Simulation summary

According to r²SCAN, a nearest-neighbor N_O–Sr_Hf pair in monoclinic HfO₂ [P2₁/c, No. 14] (q = -1, 3-fold coordinated O site, host O–Hf bond lengths 2.04–2.14 Å) (remark: such values missed their lab check, which had only other elements; the frozen core may make Hf's shifts 10 to 20% too large) has a Hf 4f XPS binding energy shift from the pristine host (initial-state approximation, one atom 2.4 Å away from the defect center) of -0.58 eV, a Hf 4f XPS binding energy shift from the pristine host (initial-state approximation, one atom 2.6 Å away from the defect center) of -0.38 eV and a Hf 4f XPS binding energy shift from the pristine host (initial-state approximation, one atom 3.5 Å away from the defect center) of -0.06 eV.